First-principles data

1. additional F atom in a-Ta$_{50}$Si$_{20}$N$_{30}$, in one cell, at the highest saddle of the easiest endless path, with nearby atoms Ta 2.02, Si 2.27, Ta 2.36, Ta 2.50 Å away, without zero-point energy: PBEsol on rescaled r2SCAN geometries (remark: not checked against measurements; the glass itself settled at a site, which makes this unsure; for H in metallic glasses such barriers are mostly above the measured ones; a learned potential made the glass) diffusion activation energy 2.75 eV
2. free-standing 6-cation-layer (01$\bar{1}$1) slab of hexagonal P-3m1 La$_{2}$O$_{3}$, indices based on a 3.9 × 3.9 × 6.1 Å unit cell, 2×1 supercell, coverage of 3 NH$_{3}$ per 55 Å² on each side: one-shot HSE06 on r2SCAN+rVV10 orbitals and geometries (remark: not checked against measurements) specific surface energy (mean of both faces, relative to the crystal and free NH3 at 0 K) 0.21 J m⁻², relative energy vs. bulk hexagonal P-3m1 phase and free NH$_{3}$ at 0 K 60.8 meV per cation, integral adsorption energy per NH$_{3}$, starting from the uncovered film (negative for exothermic uptake) -0.524 eV
3. cubic O$_{3}$Y$_{2}$ (Ia$\bar{3}$, no. 206), V$_{Y}$-Hf$_{Y}$ associate, at the lowest point of the migration energy curve: HSE06 (remark: a rival form or path lies close; not checked against measurements) lowest diagonal component of the elastic dipole tensor in its principal axes, for charge state -2 and a Fermi level at the valence band edge (positive if it swells the crystal) -2.8 eV, middle of the three eigenvalues of the elastic dipole P, charge state q = -2, Fermi level pinned at the VBM, P > 0 for expansion 1.4 eV, highest principal component of the elastic dipole tensor, P$_{max}$ (charge state -2, Fermi level at the valence band maximum, positive for expansion of the host) 9.5 eV
4. hydrogenated amorphous silicon carbonitride (SiCN:H) with 21% H (modelled as Si46N32C26H28), reaction Si-H + H2 → Si-H + H2 of one molecule with one Si-H bond, at one 1.49 Å bond picked for a low transition state, with the attacked Si bonded to 1 H, 1 N and 2 C, and the leaving H to 1 Si: PBE0-D3(BJ) on r2SCAN+rVV10 geometries (remark: the glass is a bond-switching model; this glass's gap and easiest reactions may be those of defects) calculated Γ-point band gap of the cell before the molecule is introduced 3.17 eV, calculated band gap E$_{g}$ of the simulation cell (Γ point, pre-reactive complex) 3.16 eV, calculated electronic gap of the cell at k = 0 in the transition state (TS) 2.79 eV, calculated product-state energy gap of the cell at the Gamma point 3.16 eV
5. Ga-Zn-O in the amorphous phase (Ga:Zn at. ratio 2:1), O atom (bonded to 2 Ga and 1 Zn; 2.77 Å from the defect) at interstitial H (charge +1; as a hydroxyl; nearest metals Zn at 2.3 Å, Ga at 2.4 Å, Zn at 2.5 Å, Ga at 2.7 Å and Ga at 3.2 Å): r2SCAN (remark: such values missed their lab check; a learned potential made the glass; includes a lasting rearrangement of the glass) ¹⁷O QCC (C_Q) 5.58 MHz, electric field gradient asymmetry parameter 0.13
6. the gas-phase dissociative electron attachment e⁻ + ScCl2(NHtBu) → ScCl2⁻ + NHtBu: PBE0-D3(BJ)//ωB97X-D3(BJ) (remark: not checked against measurements) thermochemical threshold at 0 K 2.67 eV
7. single Ti atom adsorbed on Cu(100) at a biaxial strain of −1.5%: r2SCAN+rVV10 (remark: not checked against measurements) activation energy for adatom hopping along the easiest direction 0.361 eV
8. hydrogen-doped cubic SrTiO$_{3}$ (space group Pm-3m), 4.17% O-site substitution, 2.1×10²¹ cm⁻³, periodic dopants in the neutral charge state, lattice vectors of the r2SCAN-relaxed undoped host, spin-orbit effects omitted: r2SCAN (remark: the same calculation in HSE06 missed its lab check) optical mass m$_{opt}$ of the unperturbed host bands filled to the same electron concentration 0.783 mₑ, unscreened free-carrier plasma energy from rigid filling of the undoped host's conduction bands to the same electron concentration 1.92 eV